DFT results

[HSE06 hybrid DFT] CsPuO4 [P21/c]: theoretical direct band gap = 3.24 eV
[HSE06 hybrid DFT] C16H14CdO7 [P-1, #2]: theoretical direct band gap = 3.74 eV, theoretical band gap in the presence of spin-orbit coupling = 3.69 eV
[HSE06 hybrid DFT] YNb2O5N [P1, #1]: theoretical direct band gap = 3.89 eV, theoretical band gap in the presence of spin-orbit coupling = 3.88 eV
[HSE06 hybrid DFT] KSrVCl6 [P-31c, #163]: theoretical direct band gap = 3.14 eV
[HSE06 hybrid DFT] Ca2CeHfP4 [P2/m, #10]: theoretical direct band gap = 0.44 eV, theoretical band gap in the presence of spin-orbit coupling = 0.43 eV, theoretical minimum direct band gap with spin-orbit coupling = 0.43 eV
[HSE06 hybrid DFT] CsCuRuF6 [C2/c]: theoretical direct band gap = 2.38 eV
[r2SCAN meta-GGA] Ca2ScPaN4 [P2/m]: theoretical direct band gap = 1.49 eV, theoretical band gap in the presence of spin-orbit coupling = 1.21 eV
[HSE06 hybrid DFT] C8H12O2 [P-1, #2]: theoretical direct band gap = 6.77 eV, theoretical band gap in the presence of spin-orbit coupling = 6.74 eV
[HSE06 hybrid DFT] Sr3Pr2UP6 [C2/m, #12] (remark: 4f levels left out): theoretical direct band gap = 1.24 eV, theoretical band gap in the presence of spin-orbit coupling = 1.08 eV, theoretical minimum direct band gap with spin-orbit coupling = 1.13 eV
[HSE06 hybrid DFT] C4H12CaO10 [P-1, #2]: theoretical direct band gap = 6.24 eV, theoretical band gap in the presence of spin-orbit coupling = 6.14 eV
[HSE06 hybrid DFT] RbNdSi(CN2)4 [I-4, #82] (remark: 4f levels left out): theoretical direct band gap = 5.55 eV
[HSE06 hybrid DFT] C14H16O4Se [C2/c, #15]: theoretical direct band gap = 4.81 eV, theoretical band gap in the presence of spin-orbit coupling = 4.76 eV
[HSE06 hybrid DFT] C12H8Cu3N14O6 [P-1, #2]: theoretical direct band gap = 3.18 eV
[GW (G0W0@r2SCAN)] hafnium titanate [I4_1/a, #88]: theoretical direct band gap = 5.47 eV, quasi-particle pole strength at the valence band top = 0.76, quasiparticle residue at the bottom of the conduction band = 0.75, theoretical band gap in the presence of spin-orbit coupling = 5.31 eV, theoretical minimum direct band gap with spin-orbit coupling = 5.47 eV; vs lab value: HfTiO4 (orthorhombic, Pbcn): optical gap = 3.42 eV (film, as deposited, indirect allowed transition, XPS Hf:Ti 0.48:0.52, optical absorption)
[HSE06 hybrid DFT] CsRb3Se2 [Pmc2_1, #26]: theoretical direct band gap = 2.82 eV, theoretical band gap in the presence of spin-orbit coupling = 2.77 eV
[HSE06 hybrid DFT] Ra2MgPoO6 [Fm-3m, #225]: theoretical direct band gap = 1.79 eV, theoretical band gap in the presence of spin-orbit coupling = 1.83 eV, theoretical minimum direct band gap with spin-orbit coupling = 1.83 eV